Task: estimate the r²SCAN+rVV10 result for a neutral Y atom on Ga's site in clean GaN(0001) surface with gallium adatoms in a (2×2) arrangement (1.05 nm² surface cell) (remark: this method missed its lab check; includes a rearrangement of the surface).
Answer: segregation energy E(adatom-bearing top-layer site) − E(atomic layer 5) -0.28 eV, energy change on moving the solute from the fifth atomic layer to a threefold top-layer site (negative if favourable) -1.92 eV and energy of segregation to atomic layer 3 from atomic layer 5 (negative values favor segregation) -0.02 eV